Calculated properties

| Crystal | Symmetry | Method | ⟨ε2^inter⟩ (λ = 800–2500 nm) | Volume-normalized absorption cross-section of a small spherical particle in water, averaged over λ = 700–1350 nm [μm² per μm³] | Volume-normalized absorption cross-section of a small spherical particle in water, averaged over λ = 400–700 nm [μm² per μm³] |
|---|---|---|---|---|---|
| Sr2ZnIn3 | Cm | r2SCAN | 22.9 | 4.4 | 13.0 |